At the DFT (r2SCAN) level, an O atom (bonded to 2 In and 1 Zn; to 3 In and 1 Zn without the defect; 1.66 Å from the defect) at interstitial H (charge -1; as a hydroxyl; nearest metals In at 2.5 Å, Zn at 2.6 Å, In at 2.7 Å, In at 2.9 Å and In at 2.9 Å) in non-crystalline In-Zn oxide of metal composition In:Zn = 2:1 (remark: such values missed their lab check; a learned potential made the glass; it may ionize in a larger cell; metals trap two of the electrons, and in HSE06 such forms are almost never as stable as charge +1; includes a lasting rearrangement of the glass) shows a quadrupole coupling C_Q of ¹⁷O of -4.09 MHz and a field-gradient asymmetry η of 0.89.
At the DFT (LDA) level, orthorhombic antipolar ZrO$_2$ (space group No. 61, Pbca) containing gallium on 12.5% of its cation sites and charge-balancing oxygen vacancies on 3.12% of its O sites (stress-free, one quasi-random Zr28Ga4O62 cell) (remark: not checked against measurements) shows a shortest edge of the pseudocubic cell of 4.972 Å, a middle edge of the pseudocubic cell of 5.017 Å and a longest edge of the pseudocubic cell of 5.162 Å.
At the DFT (r2SCAN) level, an O atom (bonded to 3 Ga; 3.66 Å from the defect) at interstitial H (charge +1; as a hydroxyl; nearest metals Ga at 2.4 Å, Ga at 2.6 Å, Ga at 2.6 Å, Ga at 3.1 Å and Ga at 3.4 Å) in glassy Ga$_2$O$_3$ (remark: not checked against measurements; a learned potential made the glass; includes a lasting rearrangement of the glass; without the cell's charged background, about 0.2 eV higher per unit of positive charge; with the core hole its sign may differ) shows an initial-state O 1s binding-energy shift (relative to its element's mean in the defect-free film) of 0.12 eV and an initial-state O 1s binding-energy shift (relative to the same atom without the defect) of 0.15 eV.
According to rev-vdW-DF2 with spin-orbit coupling, a bilayer of GaSe-type In2SSe (S-In-In-Se from the bottom) on InSe in AbbA BccB stacking (sites lettered from the bottom, anions in capitals, strained to a common lattice) (remark: not checked against measurements) has a valence band maximum relative to the vacuum above (at 0.15 of the way from Γ to K) of -5.773 eV, a share of the valence band maximum on layer 1 from the bottom of 60 %, a share of the valence band maximum on layer 2 from the bottom of 40 %, a conduction band minimum relative to the vacuum above (at Γ) of -4.819 eV, a share of the conduction band minimum on layer 1 from the bottom of 26 % and a share of the conduction band minimum on layer 2 from the bottom of 74 %.
At the DFT (r2SCAN) level, a chromium substitutional on silicon (Cr$_{Si}$) in β-Si$_3$N$_4$ [P6$_3$/m] (net spin 3 μB at charge -1 and 4 μB at charge -2) shows a mass-weighted displacement ΔQ between the charge states (-1/-2) of 1.21 amu^½ Å and a largest displacement of an atom between the charge states (-1/-2) of 0.13 Å.
According to DFT (r2SCAN), a barium substitutional on aluminum (Ba$_{Al}$) in wurtzite AlN [P6$_3$mc] (remark: this charge state isn't settled) has a distance from the Ba atom to its nearest neighbour, N (charge +3) of 2.37 Å and a displacement of the Ba atom from the lattice site (charge +3) of 0.03 Å.
According to DFT (PBEsol), P on Si's site in alpha-MoSi2 [I4/mmm] (remark: not checked against measurements) has a lowest principal value of the elastic dipole (positive if it expands the crystal) of -4.3 eV, a middle principal value of the elastic dipole (positive if it expands the crystal) of 0.3 eV and a highest principal value of the elastic dipole (positive if it expands the crystal) of 0.3 eV.
At the hybrid DFT (HSE06) level, Ge_Se in free-standing monolayer 2H-WSe$_2$ (remark: such values missed their lab check) shows a transition level above valence band (+1/0) of -0.12 eV, a transition level below conduction band (+1/0) of 2.20 eV, a transition level relative to the vacuum level (+1/0) of -5.60 eV, a transition level above valence band (0/-1) of 0.92 eV, a transition level below conduction band (0/-1) of 1.16 eV and a transition level relative to the vacuum level (0/-1) of -4.55 eV.
According to r2SCAN+rVV10, monoclinic (P21/c) HfO2 with Gd on 6.25% of the cation sites and compensating vacancies on 1.56% of the O sites (clamped to the polar phase's (111) plane at 0% biaxial strain, in its own lowest orientation, one quasi-random Hf30Gd2O63 cell) (remark: the monoclinic phase is strongly distorted) has a mean Bader charge of Gd of 2.22 e, a mean Bader charge of Hf of 2.73 e and a mean Bader charge of O of -1.37 e.
At the hybrid DFT (HSE06) level, wurtzite ZnO with Mg on 25% of the cation sites, with the dopants confined to every second basal plane (stress-free, Zn36Mg12O48 cell, single domain) (remark: not checked against measurements) shows an elastic constant C11 of 211 GPa, an elastic constant C12 of 116 GPa, an elastic constant C13 of 101 GPa, an elastic constant C33 of 203 GPa and an elastic constant C44 of 46 GPa.
According to HSE06 on r2SCAN geometries, an H atom (neighbours Zn at 1.70 Å (which has 4 O), Ga at 1.96 Å (4 O); nearest O at 2.15 and 2.32 Å) at interstitial H (charge 0; as H on metal; nearest metals Zn at 1.7 Å, Ga at 2.0 Å, Zn at 2.3 Å, Ga at 2.5 Å and Ga at 3.4 Å) in non-crystalline In–Ga–Zn oxide with [In]:[Ga]:[Zn] = 1:1:2 (remark: a learned potential made the glass; the structure isn't a minimum in HSE06; this form is never the stable one in HSE06) has an isotropic ¹H hyperfine coupling of 839 MHz, a principal ¹H hyperfine value (smallest in size) of 836 MHz, a principal ¹H hyperfine value (middle in size) of 839 MHz and a principal ¹H hyperfine value (largest in size) of 843 MHz.
According to r2SCAN+rVV10, an Al atom (in C2H5Al; bonded to C, and to 3 Si and 3 Co of the surface) of reacted AlEt3 (split into C2H5Al (on Co and Si) and 2 × C2H5 (on Si)) on pristine CoSi$_2$(111) terminated by a complete Si–Co–Si triple layer (coverage 0.91 per nm²) (remark: other products may be lower) has a bond length Al-C of 1.97 Å, a shortest bond length Al-Si (to the surface) of 2.54 Å, a longest bond length Al-Si (to the surface) of 2.55 Å, a shortest bond length Al-Co (to the surface) of 2.72 Å, a longest bond length Al-Co (to the surface) of 2.73 Å and a height above the adsorbate-free surface's top heavy atom of 1.2 Å.
At the ωB97X-D3(BJ) level, the transition state of the gas-phase reaction MoO2Br2 + SiH(OSiH3)3 → Mo(OSi(OSiH3)3)(OH)Br2 (singlet path; second reactant: a molecular model of a hydride; surface modeled: silica) shows a H-Si distance (breaking bond) of 1.74 Å, a H-Si Mayer bond order (breaking bond) of 0.46, a H-O distance (forming bond) of 1.41 Å, a H-O Mayer bond order (forming bond) of 0.32, a Si-O distance (forming bond) of 1.87 Å and a Si-O Mayer bond order (forming bond) of 0.66.
According to RPBE//r2SCAN+rVV10, the ligand transfer F* + SiHCl(CH3)2 → Cl* + SiHF(CH3)2, which hands Cl to a top Y atom (originally bonded to 8 F) on YF$_3$(010) surface (1.66 nm² cell) (remark: not checked against measurements) has an adsorption energy before reaction (negative if bound) of 0.32 eV, a reaction energy (from the separated reactants to the separated products) of -0.02 eV, a reaction energy (from the separated reactants to the adsorbed products, before desorption) of 0.19 eV and a desorption energy of the gaseous product of -0.22 eV.
According to optB88-vdW//rev-vdW-DF2, Nb6Zn7 [R-3m] (remark: not checked against measurements) has a formation energy of -0.13 eV per atom.
At the scalar-relativistic MP2 level, an isolated system of one neutral helium atom and one neutral tin atom (lowest electronic state found, relative to the separate atoms) (remark: not checked against measurements) shows an interaction energy (0.35 Å apart) of 604.3 eV, an interaction energy (0.4 Å apart) of 427.4 eV, an interaction energy (0.45 Å apart) of 310.9 eV, an interaction energy (0.5 Å apart) of 232.3 eV, an interaction energy (0.6 Å apart) of 138.6 eV and an interaction energy (0.7 Å apart) of 87.20 eV.
At the B2GP-PLYP-D3(BJ)//ωB97X-D3(BJ) level, the gas-phase dissociative electron attachment e⁻ + ZnCl(OiPr) → Zn(OiPr)⁻ + Cl (remark: not checked against measurements) shows a thermochemical threshold energy at 0 K of 2.75 eV.
According to PBE0-D3(BJ)/SMD//B3LYP-D4, the aqueous-phase scission of the Si–Si bond in SiH$_3$-SiH$_3$ (a molecular model of silicon) by HF (3 further explicit waters, etchant at 1 mol/L, associative path) (remark: this method missed its lab check) has a Gibbs energy barrier at 25 °C (largest rise from the reactants or any minimum reached first) of 107.5 kJ/mol and a log10 of the Eyring rate per bond in s⁻¹ (25 °C, 1 mol/L of etchant) of -6.0.
At the ωB97M-V with measured sublimation enthalpies and rev-vdW-DF2's formation energy of the solid level, the reaction 3 Ir(acac)(CO)2(g) + 5/3 Si3H8(g) → Ir3Si5(s) + 3 CH3C(O)CHCCH2(g) + 3/2 CO2(g) + 9/2 CO(g) + 20/3 H2(g) + 3/2 H2O(g) (acac: acetylacetonate) (remark: this method missed its lab check) shows a reaction enthalpy at 298 K of -0.13 eV.
According to scalar-relativistic r2SCAN, an isolated system of one neutral chlorine atom and one neutral tellurium atom (lowest electronic state found, spin-unrestricted) has an expectation value of S² (0.25 Å apart) of 0.75, an expectation value of S² (0.3 Å apart) of 3.75, an expectation value of S² (0.35 Å apart) of 0.75, an expectation value of S² (0.4 Å apart) of 0.75, an expectation value of S² (0.45 Å apart) of 0.76 and an expectation value of S² (0.5 Å apart) of 3.76.
At the r2SCAN ΔSCF on r2SCAN+rVV10 geometries level, a surface Rh atom (bonded to 9 Rh, and to Cl and Si of the adsorbate; 0.1 Å above the adsorbate-free surface's top heavy atom) beside intact adsorbed SiCl2 on bare (111)-oriented rhodium surface (coverage 1.01 per nm²) (remark: its lab check passed, but had no case like this; at best metastable, as a reacted form is lower) shows a core-level Rh 3d5/2 binding energy (from the Fermi level, calibrated to one measured line) of 306.93 eV, a core-level Rh 3d5/2 binding-energy shift (relative to the substrate's own line) of -0.28 eV, an initial-state part of the Rh 3d5/2 shift (relative to the substrate's own line) of -0.36 eV and a final-state (screening) part of the Rh 3d5/2 shift (relative to the substrate's own line) of 0.08 eV.
At the r2SCAN on r2SCAN+rVV10 geometries level, a substrate-free HfO$_2$ film with a thickness of 6 cation layers, cut parallel to the (001) plane of the polar Pca21 crystal (polar axis c, 1×2 cell, with 2 × (OH⁻ added on the positive face and H⁺ added on the negative face), doped with 1 Si for Hf per 52 Å² cell, dopants in the middle layers) (remark: not checked against measurements) shows a solution energy (taking up α-cristobalite and giving off monoclinic HfO2) of 1.466 eV per Si.
According to transition-state theory on RPBE//r2SCAN+rVV10, the reaction SiH3* → SiH2* + H* (decomposition of an adsorbed fragment; the group's H moves to a surface Si atom that is three or more bonds from its site, and its Si atom bonds to a surface Si atom that is bonded to its site) at the two atoms of one dimer (Si-SiH3 and Si-H) on otherwise clean Si(001)-2×1 with one C atom substituted at the nearest equivalent top-layer site that is not bonded to the site (2.36 nm² cell) (remark: r2SCAN+rVV10 missed its lab check on barriers; a bare dimer is flat rather than buckled in some state; a lower path may exist; a spin crossing wasn't calculated; a structure isn't fully relaxed; its electronic state is in doubt) has a log10 of the rate constant of crossing the barrier in s⁻¹ (400 °C) of 4.0, a log10 of the rate constant of crossing the barrier in s⁻¹ (600 °C) of 5.9, a log10 of the rate constant of crossing the barrier in s⁻¹ (800 °C) of 7.2 and a log10 of the rate constant of crossing the barrier in s⁻¹ (1000 °C) of 8.0.
According to r2SCAN+rVV10, H$_2$/Ge(100)-p(2×2), clean surface with buckled dimers (coverage 0.78 per nm², intact) has a deformation energy of the surface of 0.00 eV, a deformation energy of the adsorbate of 0.00 eV, an interaction energy of the deformed adsorbate and surface of -0.06 eV, a nonlocal dispersion term of the adsorption energy of -0.04 eV, a zero-point energy change on adsorption of 0.03 eV and a highest harmonic wavenumber of the adsorbate of 4355 cm-1.